{"formula": "Mg2ZnCdS3Se", "sg": "P4/mmm", "xc": "DFT-PBEsol", "Debye temperature from elastic wave velocities [K]": 395.5}
{"formula": "orthorhombic FeAl5", "sg": "Pmma, no. 51", "xc": "DFT-PBEsol", "Debye temperature from elastic wave velocities [K]": 557.3}